SnNaCs (space group P-3m1); rev-vdW-DF2; volumetric mass density 3.00 g/cm³; energy relative to the most stable decomposition products 54 meV per atom; density of states at the Fermi level 0.22 per eV per atom
Pd7Fe5 (space group P4/mmm); PBEsol; ΔEf -0.04 eV atom⁻¹
Sn3Au5Sr2 (space group Ibam); r²SCAN; E_surf for the lowest-energy termination of the most easily formed face 0.60 J/m²; work function of the most stable termination of the lowest-energy surface 3.92 eV
ScTi2Sn (space group Cmcm); r²SCAN; bulk modulus B0 93 GPa
Ga3Sr3N5(1 0 -1) (space group P-1); band alignment in G0W0 (on r2SCAN's bands) (remark: about 0.5 eV more on a face of like energy); IP (G0W0) 3.67 eV; electron affinity from one-shot GW 0.85 eV; depth of the G₀W₀ valence band maximum below the water oxidation level at pH 7 -1.59 eV; G₀W₀ minimum band-edge margin for overall water splitting at neutral pH on the lowest-energy surface -1.59 eV
AlCo2(0 0 1) (space group P4/mmm); r²SCAN; surface energy γ 2.37 J/m²
Pt2TiSi (space group P63/mmc); r²SCAN; volumetric mass density 12.54 g/cm³; energy relative to the most stable decomposition products 85 meV per atom; cohesive energy per atom 6.09 eV atom⁻¹; density of states at the Fermi level 0.70 per eV per atom
L12 Pd3Ni(2 1 1); r²SCAN; surface energy γ 1.71 J/m²
beta-Zn2BaAs2; r²SCAN; bulk modulus B0 55 GPa
Ge3Se4 (space group C2/m); HSE06; theoretical band gap 0.00 eV
NiPt3Si4 (space group P21/m), interstitial N; r²SCAN; interstitial nitrogen binding energy -0.91 eV; volume change on inserting one N atom 11.9 Å3; change in total magnetization of the cell upon insertion of one N atom 0.00 μB
tetragonal palladium monosulfide, chlorine substituting for sulfur (Cl(S)); the study of a defect (r2SCAN, against HSE06's band edges); E_form (mid-gap Fermi level, growth conditions favoring the defect) 0.07 eV